Simulation summary

| compound | system | theory | remark | X-ray absorption onset E_onset at the O K edge (0.25 Mb criterion) [eV] | center of gravity of the O K-edge absorption from 528 to 548 eV [eV] | E_peak (O K-edge XAS, peak 1 of 5) [eV] | O K-edge photoabsorption peak location (no. 2 of 5) [eV] | O K-edge absorption peak energy (3rd of 5 peaks) [eV] | O K-edge XANES peak energy (peak 4 of 5) [eV] |
|---|---|---|---|---|---|---|---|---|---|
| underdense amorphous InGaZnO4 of density 5.24 g/cm³ | O atom (neighbours Ga at 1.84 Å (which has 4 O), Zn at 1.88 Å (3 O), In at 2.15 Å (5 O); 2.98 Å from the defect) at an O vacancy (charge +2; the missing O was bonded to 1 In, 1 Ga and 1 Zn; nearest metals In at 2.2 Å, Zn at 2.2 Å, Ga at 2.8 Å, Zn at 3.1 Å and In at 3.5 Å), smeared by 1 eV, energy axis anchored to the peak position measured for ZnO | LAK with a full core hole on r²SCAN geometries | such values missed their lab check; a learned potential made the glass; includes a lasting rearrangement of the glass | 531.78 | 538.42 | 533.1 | 536.2 | 539.8 | 541.7 |